Calculated properties

Crystal	Symmetry	Case	Method	Remark	Result
anatase TiO2 with 4 P for Ti and 1 Ti vacancy in 12 formula units	-	lowest arrangement found, stress-free, space group P1, the ideal anatase cell's axes a ≤ b	PBEsol	the same calculation in r2SCAN+rVV10 missed its lab check; the anatase cell is partly reconstructed	a-axis soft-mode frequency 308 cm^-1; soft-mode frequency (E ∥ b) 299 cm^-1; frequency of the c-polarised soft phonon 337 cm^-1; fraction of the a-axis ionic permittivity due to the soft mode 0.09; fraction of the b-axis ionic permittivity due to the soft mode 0.09; c-axis soft-mode contribution normalized to the c-axis ionic dielectric constant 0.10
non-crystalline In-Ga oxide of metal composition In:Ga = 3:1	-	Ga atom (bonded to 5 O at 1.85 to 2.04 Å), defect-free, quenched sample 5	r²SCAN	such values missed their lab check; a learned potential made the glass	C_Q(⁷¹Ga) -14.8 MHz; EFG tensor asymmetry 0.19
Mo interstitial in a-Na2Si2O5	-	charge +3, Fermi level at mid-gap, mean over cells' lowest sites	DD-PBE0 on r²SCAN geometries	not checked against measurements; a learned potential made the glass	solution energy referenced to the isolated Mo atom -4.46 eV
MgAl2O4 spinel	-	Ag interstitial (Ag_i), with the pure elements as reservoirs	HSE06	a lower state may be missing; not checked against measurements	defect formation energy E^f for a mid-gap Fermi level 6.65 eV; most stable charge state with the Fermi level at midgap 1 e; formation energy in the +3 charge state with the Fermi level at the valence band maximum 0.86 eV; formation energy in the +2 charge state with the Fermi level at the valence band maximum 1.64 eV; formation energy in the +1 charge state with the Fermi level at the valence band maximum 3.06 eV; formation energy in the -1 charge state with the Fermi level at the valence band maximum 15.94 eV
SiH2I–I bond-breaking step SiH2I2* → SiH2I* + I* on Si-terminated NbSi2(10-12) with 3.9 N(CH3)2 nm⁻² preadsorbed	-	1.53 nm² cell	r²SCAN+rVV10//rev-vdW-DF2	the same calculation in rev-vdW-DF2 missed its lab check on clean surfaces' barriers; the layer rearranges into a higher form than its reference, and a lower one may exist; only an estimate, as no saddle converged; it binds differently on the clean surface	ΔE_TS relative to the clean surface (gas-phase reference for both) 1.91 eV
polar orthorhombic (Pca21) HfO2 with Gd on 6.25% of the cation sites and compensating vacancies on 1.56% of the O sites	-	clamped to the polar phase's (111) plane at 0% biaxial strain, in its own lowest orientation, one quasi-random Hf30Gd2O63 cell	LDA	not checked against measurements	relative energy (polar Pca2_1 film = 0) 0.0 meV per formula unit
(3OH + H2O)/AlN(0001) with one adsorbate on each top-layer Al	-	O atom (bonded to Mo; accepting 2 H bonds from O; one of 2 alike) of intact adsorbed MoO2Cl2, coverage 1.00 per nm²	r²SCAN ΔSCF on r²SCAN+rVV10 geometries	its lab check passed, but had no case like this; the slab has an unscreened polarization field; the surface is metastable, as it has a lower form; the slab's own field lowers the top's lines by roughly 0.55 eV against the substrate's; less sure, as electrons probably drifted into a level that the hole pulls down	E_B(O 1s) (adsorbate-free surface E_vac = 0, calibrated to one experimental line) 536.33 eV
ZrSiO4	I41/amd, #141	P–La defect pair (PSi–LaZr), charge -2, C1 symmetry, atom: the defect's P, with 3 O and 1 Si as neighbours	HSE06 at r²SCAN's lattice	-	Einstein frequency along the stiffest axis (all other atoms fixed) 752 cm^-1
baddeleyite (ZrO2)	-	H–Ca defect pair (H_i–Ca_Zr), charge 0, spin 1/2, about C1 symmetry, nucleus: O with 2 Zr at 2.09 to 2.14 Å, 1 O at 2.30 Å and 1 Ca at 2.50 Å, with the most spin	PBEsol on HSE06 geometries	this charge is never the stable one	isotropic hyperfine interaction with the oxygen-17 nucleus -31.4 MHz; anisotropic part b of the ¹⁷O hyperfine interaction (A∥ = a_iso + 2b) -75.8 MHz; e²qQ/h for ¹⁷O -8.19 MHz; net spin within the atom's Voronoi cell 0.508 electrons
the reaction SiI2* → SiI* + I* on Si-terminated TaSi2(10-12) precovered with 15.7 Si per nm²	-	1.53 nm² cell	optB88-vdW//rev-vdW-DF2	the same calculation in rev-vdW-DF2 missed its lab check on clean surfaces' barriers; the surface itself rearranges; the layer rearranges into a lower form than its reference; the barrier may be too high, as the path starts above the reactants' lowest state; counts from the reactant's rearranged layer; the top may be too high, as its layer is in a higher form than the reactant's; the layer is metastable	transition-state energy relative to the adsorbed reactant 0.49 eV; reverse activation energy relative to the separately adsorbed products 0.72 eV
hexagonal La2O3	-	Co-on-La substitution (CoLa), charge +3, spin 5/2, about Cs symmetry, nucleus: Co with 4 O at 1.79 to 1.83 Å, part of the defect and with the most spin	r²SCAN on HSE06 geometries	a lower, rearranged state exists	net spin within the atom's Voronoi cell 3.143 electrons
inward diffusive transport of hydrogen at the stepped (10-15)-oriented Ru surface	-	the most weakly bound atom of an adsorbed layer of 9.9 H atoms/nm² (10 per cell), with the others left on the surface, from its most stable site up to 2.15 Å deep to that 2.15 to 4.3 Å deep, no tunneling	RPBE + harmonic transition-state theory on rescaled rev-vdW-DF2 geometries and vibrations	not checked against measurements	rate constant at 200 °C expressed as log₁₀(k/s⁻¹) 5.6; rate constant at 300 °C expressed as log₁₀(k/s⁻¹) 6.9; rate constant at 400 °C expressed as log₁₀(k/s⁻¹) 7.8
the aqueous cleavage of the Sn-O bond of Sn(OH)3-OSn(OH)2CH3 (a cluster model of a tin-oxo resist) by acid hydrolysis with H3O⁺	-	3 further explicit waters, etchant at 1 mol/L, hydrolysis	LC-ωPBE-D3(BJ)/SMD//B3LYP-D4	this method missed its lab check; the change with temperature is unreliable; the metal has fewer neighbors than in many solids, so may react far more easily than its film; the metal may hold too few waters; ωB97M-V's barriers on metals are below measured ones; forms with a further bridge, which can be much lower, were left out	log10 of the reaction rate per bond in 1/s from the Eyring equation at 80 °C with 1 M etchant 8.1; log10 of the reaction rate per bond in 1/s from the Eyring equation at 160 °C with 1 M etchant 8.8
pristine tetragonal W2N (001), isostructural with β-Mo2N	-	ordered monolayer of the thiol C18H38S (R-SH → RS* + ½ H2, R = octadecyl), 3.64 molecules per nm², 2 per cell	rev-vdW-DF2	not checked against measurements	surface work function prior to functionalisation 4.23 eV
AuAl2	Fm-3m, #225	Li-on-Au substitution (LiAu)	optB86b-vdW on r²SCAN geometries	not checked against measurements	dissolution energy of Li with elemental bulk Li and Au as reference states 2.22 eV
OsAl	Pm-3m	dissolved Zr, rich limits set by the pure elements or spontaneous vacancies, ignoring other compounds	optB86b-vdW on r²SCAN geometries	the same calculation in r2SCAN missed its lab check; this route is in doubt	Q (V_Os mechanism, equilibrium, Os-rich, from the most stable site) 5.17 eV; activation energy for Al-vacancy-mediated diffusion at equilibrium under Os-rich conditions, referenced to the most stable site 5.86 eV; activation energy for Os-vacancy-mediated diffusion at equilibrium under Al-rich conditions, referenced to the most stable site 3.37 eV; Q (V_Al mechanism, equilibrium, Al-rich, from the most stable site) 7.00 eV
Mo	Im-3m, #229	ordered alloy formed by replacing 1 out of every 16 Mo atoms with Ge, neutral Mo15Ge cell of symmetry Pm-3m	r²SCAN	good to about 1 Å³	ΔV per Ge atom vs. the undoped host -1.4 Å3
the gas-phase protolysis Pt(CH3)CpI2 + HI → PtCpI3 + CH4	-	-	PW6B95-D3(BJ)//ωB97X-D3(BJ)	the same calculation in ωB97M-V missed its lab check on transition metals' reaction enthalpies	enthalpy change of the reaction at 298 K -89.9 kJ mol⁻¹
Al6Re	Cmcm, #63	Cl substituting for Al in an off-center position, the 8f Al site	RPBE + defect scattering theory	not checked against measurements; only the initial slope, as a whole at.% may add far less; only metastable, as the same atoms are lower as a pair	Tr(Δρ_0)/(3c) (c → 0) 89.1 μΩ cm per at.%
tetragonal SrTiO3(001) surface with SrO termination, bare to begin with, plus 0.8 adsorbed HBr per nm²	-	reaction HBr(g) → HBr(surface, split or whole), 1.21 nm² cell	RPBE//r²SCAN+rVV10	not checked against measurements	mean differential reaction energy over the range from zero to this coverage -2.42 eV
densified amorphous SiO2	-	reaction Si-O + NH3 → Si-NH2 + H-O of one molecule with one Si-O bond, at one 1.62 Å bond picked as typical, with the attacked Si bonded to 4 O, and the leaving O to 2 Si at an angle of 125° to the bond, in the product	r²SCAN+rVV10	the glass is a bond-switching model; other bonds change too	Si–O distance for the scissile bond (attacked to departing atom) 2.76 angstrom; Si(attacked)–N(molecule) distance 1.78 angstrom; N–H distance (N from the molecule, H the transferred atom) 3.23 angstrom; separation between the departing oxygen and the hydrogen being transferred 0.96 angstrom
θ-Al2O3	-	Si–Si defect pair (SiAl–SiAl), charge +1, spin 1/2, on the Al site with 4 O at a mean 1.77 Å and the Al site with 4 O at a mean 1.77 Å, about Cs symmetry, nucleus: Si with 4 O at 1.67 to 1.73 Å, part of the defect and with the most spin, mean of 2 alike	PBEsol on HSE06 geometries	this charge is never the stable one	net spin within the atom's Voronoi cell 0.249 electrons
hydrolysis of the Si–N bond in the silicon nitride cluster model SiF3-NHSiH3 by water in aqueous solution	-	2 further explicit waters, in pure water, associative path	ωB97M-V/SMD//B3LYP-D4	this method missed its lab check	relative electronic energy of intermediate 3 (adduct, separated reactants as zero) -45.8 kJ mol⁻¹; electronic energy of the fourth transition state (hydrogen transfer) relative to the isolated reactants -38.0 kJ mol⁻¹; ΔE_el for separated reactants → Int4 (adduct) -81.9 kJ mol⁻¹; E_elec(PC) rel. to isolated reactants -115.6 kJ mol⁻¹
beta-Ga2O3	-	Ga–S defect pair (Ga_i–S_O), charge +3, on the Ga site with 4 O at 1.84 to 1.87 Å and the O site with 3 Ga at 1.84 to 1.94 Å, atom: Ga with 4 O at 1.75 to 1.90 Å and 1 Ga at 2.60 Å, part of the defect	r²SCAN	-	net Bader charge on Ga in the ground state 1.85 e
an extra B atom in amorphous Ti37Al27C36	-	in one cell, at the most stable site, with nearby atoms C 1.63, Ti 2.32, Ti 2.35, Ti 2.36, Ti 2.38, Ti 2.43, Ti 2.48 Å away, without zero-point energy	PBEsol on rescaled r²SCAN geometries	not checked against measurements; a most stable site has a host atom moved to another place, and a lower one may have been missed; a learned potential made the glass	dissolution energy at the most stable site, per atom, with α-rhombohedral B as reference -0.78 eV
wurtzite ZnO	-	Li–Ag defect pair (Li_i–Ag_Zn), charge +1, spin 1/2, about Cs symmetry, nucleus: O with 4 Zn at 1.94 to 1.98 Å, 4.55 Å from the atom with the most spin	r²SCAN on HSE06 geometries	-	e²qQ/h for ¹⁷O 0.24 MHz; net spin within the atom's Voronoi cell 0.016 electrons
reaction Ir(cod)(Cp)* → Ir(Cp)* + cod* on Ir(211) precovered with 7.7 NH per nm²	-	1.82 nm² cell, cod: 1,5-cyclooctadiene	RPBE//rev-vdW-DF2	the clean surface was searched harder than the layer; DFT didn't follow the whole path; the clean surface's value is doubtful; it binds differently on the clean surface	ΔE_TS relative to the clean surface (gas-phase reference for both) -1.03 eV
4H-SiC	-	Ti–C defect pair (TiSi–CSi), 4H polytype, charge -1, spin 1/2, on the quasi-cubic site of Si and the quasi-cubic site of Si, about C1 symmetry, nucleus: Si with 4 C at 1.83 to 1.90 Å, 3.16 Å from the atom with the most spin	PBEsol on HSE06 geometries	-	net spin within the atom's Voronoi cell 0.016 electrons
wurtzite Al0.67Sc0.33N with Si on 2.08% of the cation sites and C on 2.08% of the anion sites	-	stress-free, one quasi-random Al31Sc16SiCN47 cell, uniform polarization reversal through the layered hexagonal structure	PBEsol	not checked against measurements	transition-state energy for polarization switching, relative to the initial polar state 61.8 meV per formula unit; energy difference between the reversed and initial states at fixed dopant positions 1.2 meV per formula unit; spontaneous polarisation along c, taken as half the switched charge 107.7 μC cm⁻²
non-crystalline Ga-Zn oxide of metal composition Ga:Zn = 1:1	-	Zn atom (bonded to 4 O; 3.50 Å from the defect) at interstitial H (charge +1; as a hydroxyl; nearest metals Ga at 2.4 Å, Zn at 2.5 Å, Ga at 2.6 Å, Zn at 3.1 Å and Zn at 3.1 Å)	LAK on r²SCAN geometries	such values missed their lab check; a learned potential made the glass; includes a lasting rearrangement of the glass; the sign means little, as η is near 1	zinc-67 quadrupolar coupling C_Q -19.4 MHz
non-crystalline In-Ga oxide of metal composition In:Ga = 1:1	-	O atom (bonded to 2 In and 1 Ga; 1.60 Å from the defect) at interstitial H (charge -1; as a hydroxyl; nearest metals Ga at 2.3 Å, Ga at 2.5 Å, In at 2.5 Å, In at 3.2 Å and In at 3.2 Å)	HSE06 on r²SCAN geometries	such values missed their lab check; a learned potential made the glass; metals trap two of the electrons, and in HSE06 such forms are almost never as stable as charge +1; includes a lasting rearrangement of the glass; the sign means little, as η is near 1	C_Q (e²qQ/h) of ¹⁷O 2.96 MHz
amorphous Al2O3 between Mo(110) electrodes	-	model's 29 Al atoms bonded to four O in the amorphous Al2O3 in a stack	PBEsol on r²SCAN geometries	atoms' shifts narrowly missed their lab check; one small model of the interface; the stack has a lower, rebuilt form; the shift's zero is unsure by a few tenths of an eV; the frozen core made Al's shifts 12% off in test molecules	average initial-state Al 2p chemical shift referenced to the mean peak position in amorphous Al2O3 between 3 and 5.5 Å from the metal -0.07 eV; lowest Al 2p binding energy shift in the initial-state approximation, relative to the average binding energy in amorphous Al2O3 at 3–5.5 Å from the metal -0.66 eV; max. initial-state Al 2p BE shift vs. the mean BE in a-Al2O3, 3–5.5 Å from the metal 0.64 eV